the first intermediate in the aqueous cleavage of the Si-O bond of SiF2-O in the ring SiF2O(SiH2O)2 (a cluster model of strained SiO2) by H3PO4 (3 further explicit waters, etchant at 1 mol/L, associative path; at this point: adduct) was studied in ωB97M-V/SMD//B3LYP-D4, where its WBI of the Si–O bond to the leaving group equals 0.66. the second saddle point on the path by which F⁻ cleaves the Si–O bond of the SiO2 model compound Si(OSiH3)(OH)2-OSiH3 in water (no further explicit waters, etchant at 1 mol/L, associative path; at this point: Si-O breaks) was studied in ωB97M-V/SMD//B3LYP-D4, where its WBI of the Si–O bond to the leaving group equals 0.15, its net atomic charge of the silicon centre from intrinsic atomic orbitals equals 1.97 e and its charge of the departing O atom in the intrinsic atomic orbital basis equals -1.11 e. the second saddle point on the path by which F⁻ cleaves the Si–O bond of the SiO2 model compound SiF3-OSi(OH)3 in water (6 further explicit waters, etchant at 1 mol/L, associative path; at this point: Si-O forms) was studied in ωB97M-V/SMD//B3LYP-D4, where its WBI of the Si–O bond to the leaving group equals 0.66, its net atomic charge of the silicon centre from intrinsic atomic orbitals equals 2.03 e, its charge of the departing O atom in the intrinsic atomic orbital basis equals -1.03 e and its Wiberg bond order (WBO) of the forming silicon–oxygen bond equals 0.06. the first intermediate in the aqueous cleavage of the Si-O bond of Si(OSiH3)F2-OSiH3 (a cluster model of SiO2) by OH⁻ (6 further explicit waters, etchant at 1 mol/L, associative path; at this point: adduct) was studied in ωB97M-V/SMD//B3LYP-D4, where its WBI of the Si–O bond to the leaving group equals 0.65, its net atomic charge of the silicon centre from intrinsic atomic orbitals equals 1.93 e and its charge of the departing O atom in the intrinsic atomic orbital basis equals -1.00 e. Within ωB97M-V/SMD//B3LYP-D4, the first intermediate in the aqueous cleavage of the Si-O bond of SiF2-O in the ring SiF2O(SiH2O) (a cluster model of strained SiO2) by H3PO4 (3 further explicit waters, etchant at 1 mol/L, associative path; at this point: adduct) is found to have a WBI of the Si–O bond to the leaving group of 0.65, a net atomic charge of the silicon centre from intrinsic atomic orbitals of 1.98 e and a charge of the departing O atom in the intrinsic atomic orbital basis of -1.02 e. the second transition state in the aqueous cleavage of the Si-O bond of Si(OSiH3)(OH)2-OH (a cluster model of SiO2) by HF with HCl (3 further explicit waters, etchant at 1 mol/L, its parts already together, associative path; at this point: Si-O breaks) was studied in ωB97M-V/SMD//B3LYP-D4, where its WBI of the Si–O bond to the leaving group equals 0.23, its net atomic charge of the silicon centre from intrinsic atomic orbitals equals 1.95 e and its charge of the departing O atom in the intrinsic atomic orbital basis equals -0.72 e. Within ωB97M-V/SMD//B3LYP-D4, the first intermediate in the aqueous cleavage of the Si-O bond of Si(OH)2F-OH by HF2⁻ with NH4⁺ (3 further explicit waters, etchant at 1 mol/L, its parts already together, associative path; at this point: adduct) is found to have a WBI of the Si–O bond to the leaving group of 0.66, a net atomic charge of the silicon centre from intrinsic atomic orbitals of 1.96 e and a charge of the departing O atom in the intrinsic atomic orbital basis of -0.88 e. Within ωB97M-V/SMD//B3LYP-D4, the second transition state in the aqueous cleavage of the Si-O bond of Si(OH)3-OTi(OH)3 (a cluster model of a silicate of Ti) by HF (3 further explicit waters, etchant at 1 mol/L, associative path; at this point: Si-O breaks) is found to have a WBI of the Si–O bond to the leaving group of 0.27, a net atomic charge of the silicon centre from intrinsic atomic orbitals of 1.93 e and a charge of the departing O atom in the intrinsic atomic orbital basis of -0.69 e.